Task: estimate the DFT-PBEsol result for cubic LiO (space group Fm-3m).
Answer: density of states within about 0.2 eV of the Fermi energy 1.234 states/eV per atom, ⟨vF⟩ 2.532 10⁵ m/s and total energy with respect to the P63/mmc structure 511.1 meV/atom

Task: estimate the DFT (r2SCAN) result for Zr3Pd2PtIn3 (space group P-62m).
Answer: density of states within about 0.2 eV of the Fermi energy 0.375 states/eV per atom

Task: estimate the DFT (r2SCAN) result for TiTaFeIr (space group F-43m).
Answer: density of states within about 0.2 eV of the Fermi energy 0.616 states/eV per atom, ⟨vF⟩ 3.497 10⁵ m/s, spin polarization P close to the Fermi level 46.23 %, Hill shear modulus 77.87 GPa, E_VRH 209.2 GPa and c11 314.7 GPa

Task: estimate the DFT (r2SCAN) result for orthorhombic Al₄Co (space group Cmmm).
Answer: density of states within about 0.2 eV of the Fermi energy 0.252 states/eV per atom

Q: What does SCAN+rVV10 give for monoclinic Cr₂Mn (space group C2/m)?
A: The density of states within about 0.2 eV of the Fermi energy is 1.078 states/eV per atom.

Q: What does DFT (LDA) give for rhombohedral Co₂NiIn₂ (space group R3m)?
A: The density of states within about 0.2 eV of the Fermi energy is 1.411 states/eV per atom, the spin polarization P close to the Fermi level is -67.34 % and the maximum atom-resolved spin moment is 1.410 μ_B.

Task: estimate the DFT (r2SCAN) result for hexagonal SrIr₃Al₂ (space group P6/mmm) (in the SrIr₃Ga₂ lattice) (remark: doubtful).
Answer: density of states within about 0.2 eV of the Fermi energy 0.444 states/eV per atom

Task: estimate the optB86b-vdW result for tetragonal W₃Si₂ (space group P4/mbm) (+1% biaxial strain parallel to (001)).
Answer: density of states within about 0.2 eV of the Fermi energy 0.523 states/eV per atom

Q: What does r2SCAN+SOC give for tetragonal V₃MoC₄ (space group I4/mmm)?
A: The density of states within about 0.2 eV of the Fermi energy is 0.546 states/eV per atom.

Task: estimate the r2SCAN+rVV10 result for VTaCS2 (space group P3m1).
Answer: density of states within about 0.2 eV of the Fermi energy 0.291 states/eV per atom

Q: What does DFT-PBEsol give for tetragonal YRuPO (space group P4/nmm) (+1% biaxial strain in (001), no Poisson relaxation)?
A: The density of states within about 0.2 eV of the Fermi energy is 0.318 states/eV per atom, the E_strain is 3.228 meV/atom and the ⟨σ∥⟩ (tension positive) is 3.482 GPa.

Q: What does rev-vdW-DF2 give for VSiSe (space group P4/nmm)?
A: The density of states within about 0.2 eV of the Fermi energy is 0.602 states/eV per atom.

Q: What does DFT-PBEsol give for TiPd3SiGe (space group P-6m2)?
A: The density of states within about 0.2 eV of the Fermi energy is 0.629 states/eV per atom.

Task: estimate the AM05 result for tetragonal Zr₂PtIr₃Si₄ (space group P-4m2).
Answer: density of states within about 0.2 eV of the Fermi energy 0.352 states/eV per atom

Q: What does SCAN give for RuSn2 (space group P4/mmm)?
A: The density of states within about 0.2 eV of the Fermi energy is 0.481 states/eV per atom and the ⟨vF⟩ is 2.734 10⁵ m/s.

Q: What does DFT (r2SCAN) give for tetragonal VMn₂Si (space group P4/mmm) (-1.5% biaxial strain parallel to (001)) (remark: doubtful)?
A: The density of states within about 0.2 eV of the Fermi energy is 0.804 states/eV per atom, the ⟨vF⟩ is 2.860 10⁵ m/s, the spin polarization P close to the Fermi level is 9.92 % and the maximum atom-resolved spin moment is 2.134 μ_B.